First-principles data

With r2SCAN+U+rVV10, we obtain for triclinic CrF12Sb2 (P-1) a me* of 0.82 m0. With r2SCAN+rVV10, we obtain for trigonal Bi3Br7Se (P3m1) a me* of 0.46 m0. With r2SCAN+U, we obtain for monoclinic Bi3O7W (C2) a me* of 2.40 m0. With r2SCAN+rVV10, we obtain for monoclinic C4H2Cl2N2S (P21/c) a me* of 7.70 m0.